a-InGaO (In:Ga = 1:2), Ga atom (bonded to 5 O; 3.76 Å from the defect) at interstitial H (charge -1; as a hydroxyl; nearest metals Ga at 2.4 Å, Ga at 2.5 Å, Ga at 2.5 Å, In at 2.9 Å and Ga at 3.2 Å) by HSE06 on r2SCAN geometries (remark: such values missed their lab check; a learned potential made the glass; metals trap two of the electrons, and in HSE06 such forms are almost never as stable as charge +1) -> ⁷¹Ga C_Q -12.1 MHz
hydroxylated bixbyite In2O3(111), with 3.4 bridging OH per nm², reaction O-H* + In(EtCp) → O-In* + EtCpH (first ligand exchange), 1.78 nm² cell by r2SCAN+rVV10 -> R(H-C) in the transition-state geometry, new bond 1.27 Å, R(In-O) in the transition-state geometry, new bond 2.14 Å, d(O–H) at the TS (bond cleaved) 1.42 Å, TS bond length r(In–C), shortest of 5 bonds broken in the reaction 2.88 Å, length of the longest of 5 scissile In–C bonds in the TS geometry 3.60 Å, lower bound on the size of the imaginary frequency along the reaction coordinate at the TS 724 cm-1
a Ga dangling bond (backed by three N) with Mg in place of the Ga near the interface of SiO2 on the polar faces of Al0.25Ga0.75N, 0.6 Å into the Al0.25Ga0.75N from interface 1, the metal face, (0001), of Al0.25Ga0.75N against SiO2 by r2SCAN (remark: one site in one model; one charge is only metastable; includes a wider rearrangement of the stack; the same calculation in HSE06 missed its lab check) -> ε(+1/0) − E<sub>VBM</sub>, Al<sub>0.25</sub>Ga<sub>0.75</sub>N -0.45 eV
the reaction HCOOH* → CHOH* + O* on Mo(110) precovered with 3.6 PF3 per nm², 1.12 nm² cell by RPBE//rev-vdW-DF2 -> activation barrier relative to the adsorbed reactant 0.29 eV, reverse barrier height, E<sub>b</sub>,rev, from products at infinite separation on the surface 1.72 eV, difference in gas-referenced transition-state energy between the covered and clean surfaces (covered − clean) -0.10 eV
bare β-Ga2O3(010), Si atom (in C3H9Si; bonded to 3 C, and to O of the surface) of reacted SiHMe3 (split into C3H9Si (on O) and H (on Ga)), coverage 0.73 per nm² by PBEsol ΔSCF on r2SCAN+rVV10 geometries (remark: not checked against measurements; the surface is metastable, as it has a lower form; other products may be lower) -> core-level Si 2p3/2 binding-energy shift (relative to Si bonded to H and 3 C in gaseous SiHMe3) 0.52 eV
a-InZnO (In:Zn = 5:1), O atom (neighbours Zn at 2.00 Å (which has 4 O), In at 2.03 Å (5 O), In at 2.23 Å (6 O), In at 2.39 Å (6 O); 2.11 Å from the defect) at an O vacancy (charge +2; the missing O was bonded to 4 In; nearest metals In at 1.8 Å, In at 2.4 Å, In at 2.9 Å, In at 3.0 Å and Zn at 3.2 Å), 1 eV broadening, energy scale calibrated to ZnO's measured peak by LAK with a full core hole on r2SCAN geometries (remark: not checked against measurements; a learned potential made the glass) -> O K-edge absorption intensity at the top of peak 1 of 2 (as a cross section) 0.99 Mb, O K-edge XANES peak height (absolute cross section, 2nd of 2 peaks) 0.67 Mb
amorphous InGaZnO<sub>4</sub> (a-InGaZnO<sub>4</sub>), O atom (bonded to 1 Ga and 3 Zn; 2.92 Å from the defect) at an O vacancy (charge +2; the missing O was bonded to 2 Ga and 1 Zn; nearest metals Zn at 2.1 Å, Ga at 2.4 Å, Zn at 2.9 Å, Ga at 2.9 Å and In at 3.1 Å) by r2SCAN (remark: not checked against measurements; a learned potential made the glass; without the cell's charged background, about 0.2 eV higher per unit of positive charge; with the core hole its sign may differ) -> ΔE<sub>B</sub>(O 1s, initial state) with respect to the pristine-film O average 0.76 eV, ΔE<sub>B</sub>(O 1s, initial state) with respect to the same site in the defect-free cell 0.16 eV
product adduct of the vapor-phase abstraction step In(CH<sub>3</sub>)<sub>3</sub> + NH<sub>2</sub> → In(CH<sub>2</sub>)(CH<sub>3</sub>)<sub>2</sub> + NH<sub>3</sub>, doublet by PW6B95-D3(BJ)//ωB97X-D3(BJ) (remark: not checked against measurements) -> H<sub>rel</sub> (298 K, separated reactants as zero) -79.9 kJ mol⁻¹
CuZn (space group Pm-3m), cleavage on the (100) plane, cut between atomic planes 1.46 Å apart, with Zn outermost on one side and Cu on the other by r2SCAN -> cohesive stress at a rigid separation of 1.05 Å 16.9 GPa, cohesive stress at a rigid separation of 1.4 Å 12.9 GPa, cohesive stress at a rigid separation of 1.9 Å 7.98 GPa, cohesive stress at a rigid separation of 2.6 Å 3.56 GPa, cohesive stress at a rigid separation of 3.6 Å 1.08 GPa
added Mn atom in a-HfSiO<sub>4</sub>, charge +1, Fermi level at mid-gap, mean over cells' lowest sites by HSE06 on r2SCAN geometries (remark: not checked against measurements; a learned potential made the glass; charge or spin leaves the guest in some cells) -> solution energy relative to an isolated Mn atom -2.59 eV
non-crystalline In–Ga–Zn oxide with [In]:[Ga]:[Zn] = 2:1:3, In atom (bonded to 6 O; 2.72 Å from the defect) at an O vacancy (charge +2; the missing O was bonded to 2 In and 2 Zn; nearest metals Zn at 1.8 Å, In at 2.6 Å, Zn at 2.6 Å, In at 2.7 Å and In at 3.4 Å) by LAK on r2SCAN geometries (remark: such values missed their lab check, which had only other elements; a learned potential made the glass; includes a lasting rearrangement of the glass) -> ¹¹⁵In C_Q -159 MHz
hexagonal La<sub>2</sub>O<sub>3</sub>, clean (0001) surface, ordered monolayer of the thiol C18H38S (R-SH → RS* + H*, R = octadecyl, H* on a surface anion), 4.99 molecules per nm², 2 per cell by rev-vdW-DF2 (remark: this kind of calculation missed its lab check; such changes were mostly too negative; includes a rearrangement of the surface) -> change in work function after coating, taken as the vacuum-level step with band bending neglected -0.06 eV
a shorted capacitor of wurtzite Zn0.67Mg0.33O (0001) between Ir-ended IrAl(001) electrodes, 8 cation planes thick, ordered alloy with zigzag chains of the rarer cation, CsCl-type IrAl strained to fit the film, abrupt single-domain model by HSE06 band edges on the r2SCAN+rVV10 line-up (remark: this method missed its lab check; the electrode is strained by up to 6.2%; a band edge is near the Fermi level in r2SCAN+rVV10, so carriers may spill into the film) -> electron barrier Φ<sub>e</sub> at the interface with negative bound polarization charge 0.39 eV, electron SBH at the interface on the head side of the polarization vector 1.15 eV, depth of the valence-band maximum below the electrode Fermi level (P away from the interface) 3.05 eV, depth of the valence-band maximum below the electrode Fermi level (P toward the interface) 2.29 eV
gas-phase ion-pair formation e⁻ + IrCp(CO)(thf) → IrCp(thf)⁻ (as loosely held pieces) + CO⁺ + e⁻, thf: tetrahydrofuran by r2SCAN-D4//ωB97X-D3(BJ) (remark: not checked against measurements; a ground state's spin is unsure) -> thermochemical reaction threshold ΔE(0 K) 16.64 eV
fluorine-terminated rutile SnO<sub>2</sub>(110) at 9.3 F nm⁻², reaction Sn* + 4 F* + PMe3(g) → Sn vacancy + SnF4(PMe3)(g) at a top Sn atom (originally bonded to 5 O and 1 F), 1.29 nm² cell by rev-vdW-DF2//r2SCAN+rVV10 (remark: not checked against measurements; sensitive to the slab's thickness) -> overall reaction energy, normalized per atom removed 3.27 eV
diffusion of the pair of substitutional Mg and a vacancy on Si sites in bulk C11b WSi2 by PBEsol (remark: not checked against measurements) -> barrier to migration 0.82 eV
isolated Sb adatom on Al(110) by r2SCAN+rVV10 (remark: this method missed its lab check on barriers) -> activation energy for adatom hopping along the easiest direction 0.731 eV, adatom migration barrier for hopping in the second most favourable direction 0.741 eV, activation energy for adatom exchange with a surface atom 0.771 eV
Ce-alloyed polar Pca2₁ HfO<sub>2</sub> with Ce on 12.5% of cation sites, (111) film at 0% biaxial strain, one quasi-random Hf28Ce4O64 cell, uniform polarization reversal with oxygen crossing the cation planes, through Pbcm by HSE06 on r2SCAN+rVV10 geometries -> theoretical E<sub>g</sub> (at the transition state) 3.79 eV
Ge(111) terminated with 1 ML H (one per top Ge atom) and loaded with 3.2 HCl/nm², removal of one surface atom as GeCl4(g), 1.25 nm² cell by HSE06//r2SCAN+rVV10 (remark: not checked against measurements; a rebuilt layer, which a real surface needn't reach; an upper bound) -> removal energy at the easiest site found, with any ligands taken from the surface 2.56 eV
reaction AlH2(iPr-amd)* → AlH2* + iPr-amd* on Al-terminated Ni2Al3(10-11), iPr-amd: N,N'-diisopropylacetamidinate by harmonic transition-state theory on r2SCAN+rVV10//rev-vdW-DF2 (remark: the same calculation in rev-vdW-DF2 missed its lab check on barriers) -> decadic logarithm of the forward rate coefficient in s⁻¹ at 200 °C 2.0, decadic logarithm of the forward rate coefficient in s⁻¹ at 300 °C 4.0, decadic logarithm of the forward rate coefficient in s⁻¹ at 400 °C 5.4, log10 k<sub>b</sub> (s⁻¹ per site, unit coverages) at 300 °C -1.0, log10 γ at 300 °C, γ = reaction probability per gas-surface collision 0.0
polar orthorhombic Hf<sub>0.25</sub>Zr<sub>0.75</sub>O<sub>2</sub> (space group 29) with cation-site Ga at 12.5% and compensating O vacancies on 3.12% of the O sublattice, stress-free, one quasi-random Zr21Hf7Ga4O62 cell, single domain, axis 1 the long one and 3 along the polarization as counted from fluorite by HSE06 (remark: not checked against measurements; the polar phase is strongly distorted) -> stiffness tensor element c<sub>44</sub> 67 GPa, stiffness tensor element c<sub>55</sub> 45 GPa, stiffness tensor element c<sub>66</sub> 74 GPa
the aqueous cleavage of the Si-C bond of Si(OH)F2-CH3 (a cluster model of a low-k organosilicate) by NH2O⁻, 3 further explicit waters, etchant at 1 mol/L, associative path by ωB97M-V/SMD//B3LYP-D4 (remark: this method missed its lab check) -> electronic part (gas phase) of the Gibbs activation barrier at 25 °C 169.1 kJ mol⁻¹, ΔΔG‡_solv (continuum model, 25 °C) -38.9 kJ mol⁻¹, zero-point vibrational energy (ZPVE) contribution to the Gibbs energy of activation at 25 °C -12.2 kJ mol⁻¹, thermal correction to ΔH‡ at 25 °C (ZPE not included) -2.9 kJ mol⁻¹, -TΔS term in the Gibbs free energy barrier at 25 °C 8.9 kJ mol⁻¹
2×1 reconstruction of the clean Si(001) surface, reaction Bi (adatom) + Si (top layer) → Bi (top layer) + Si (adatom) (an adatom's exchange into the top layer), 2.36 nm² cell by r2SCAN+rVV10 -> zero-point energy difference between transition state and initial state -0.04 eV, ZPE(final state) − ZPE(initial state) -0.01 eV
rutile cell of 16 TiO<sub>2</sub> formula units in which 1 Ga and 1 V occupy Ti sites, lowest arrangement found, stress-free, space group Cm, the ideal rutile cell's axes a ≤ b, single domain at 0 K and fixed strain by r2SCAN+rVV10 with PBEsol's Born charges and ε∞ (remark: this method missed its lab check; the cell is polar, so this may be a frozen ferroelectric's response; undoped rutile TiO2 comes out much too soft) -> min. principal dielectric constant (static) 132, middle eigenvalue of ε<sub>static</sub> 191, largest principal static dielectric constant 193
a-InGaO (In:Ga = 2:1), O atom (bonded to 3 In and 1 Ga at 1.83 to 2.26 Å) (the lower in coupling of 2 such), defect-free, quenched sample 3 by r2SCAN (remark: such values missed their lab check; a learned potential made the glass) -> oxygen-17 quadrupolar coupling C_Q -3.36 MHz, quadrupole asymmetry parameter η 0.66
B penetration into hexagonal MoSi<sub>2</sub> through its Si-terminated (10-11) surface, 1.4 B atoms/nm², from its most stable site up to 2.15 Å deep to that 2.15 to 4.3 Å deep by rev-vdW-DF2 (remark: not checked against measurements; the saddle leads to a state with a displaced host atom; not the effective barrier, as the route passes a lower minimum that would trap the atom) -> E<sub>TS</sub> − E<sub>IS</sub> without zero-point energy 1.22 eV
bare Cu(111) surface, reaction Pt(MeCp)Me3 → Pt(MeCp)Me2* + Me* (dissociative adsorption), 0.88 nm² cell by r2SCAN+rVV10 (remark: other bonds change too) -> ZPE correction to the reaction energy, separated reactants → product -0.08 eV
amine-functionalized monoclinic HfO<sub>2</sub>(001) bearing 3.8 bridging NH<sub>2</sub> and 3.8 bridging OH groups per square nanometer, W atom (in F5W; bonded to 5 F, and to N and O of the surface) of reacted WF6 (split into F5H2NW (with NH2 from the slab, on Hf and O) and F (on Hf)), coverage 0.95 per nm² by r2SCAN ΔSCF on r2SCAN+rVV10 geometries (remark: not checked against measurements; the surface is metastable, as it has a lower form; other products may be lower; less sure for a transition metal in a compound) -> initial-state W 4f7/2 chemical shift referenced to W bonded to 6 F atoms in the free WF<sub>6</sub> molecule -2.44 eV
PtAl<sub>2</sub> (space group Fm-3m, no. 225), iridium diffusion via vacancies, on Al's site, paired with a vacancy of Al by RPBE on r2SCAN geometries (remark: the same calculation in r2SCAN missed its lab check) -> extrinsic diffusion activation energy (fixed vacancy concentration) 1.11 eV
a-GaZnO (Ga:Zn = 1:1), O atom (bonded to 1 Ga and 2 Zn; 3.29 Å from the defect) at interstitial H (charge -1; as a hydroxyl; nearest metals Zn at 2.2 Å, Ga at 2.5 Å, Zn at 2.5 Å, Zn at 2.7 Å and Ga at 3.0 Å) by r2SCAN (remark: such values missed their lab check; a learned potential made the glass; metals trap two of the electrons) -> oxygen-17 quadrupolar coupling C_Q 5.38 MHz, quadrupole asymmetry parameter η 0.67
Hf<sub>0.5</sub>Zr<sub>0.5</sub>O<sub>2</sub> (orthorhombic, (100) orientation) on SiO<sub>2</sub> (amorphous), Si atom (bonded to 4 O at 1.59 to 1.63 Å; 7.3 Å from the defect's centre; 0.6 Å into the amorphous SiO2 from the interface) at interstitial H (charge +1; 2.1 Å into the amorphous SiO2 from the interface) in a stack by PBEsol ΔSCF on HSE06 geometries (remark: atoms' shifts narrowly missed their lab check; one small model of the interface; the alloy is an ordered stand-in; the frozen core made Si's shifts 12% too large in test molecules) -> Si 2p BE shift (reference: mean peak position inside the amorphous SiO<sub>2</sub>, defect absent) -0.60 eV, Si 2p initial-state shift with respect to the average binding energy in the interior of the amorphous SiO<sub>2</sub> without the defect -0.07 eV, final-state term in ΔE<sub>B</sub>(Si 2p), taking the interior mean of the defect-free amorphous SiO<sub>2</sub> as zero -0.53 eV
a-InGaO (In:Ga = 1:5), Ga atom (bonded to 4 O; 3.14 Å from the defect) at an O vacancy holding one H (charge -1; as H on metal; the missing O was bonded to 1 In and 2 Ga; nearest metals Ga at 1.7 Å, In at 1.9 Å, Ga at 2.1 Å, Ga at 3.1 Å and Ga at 3.6 Å) by LAK on r2SCAN geometries (remark: such values missed their lab check; a learned potential made the glass; metals trap two of the electrons, and in HSE06 such forms are almost never as stable as charge +1; the sign means little, as η is near 1) -> ⁷¹Ga C_Q -17.2 MHz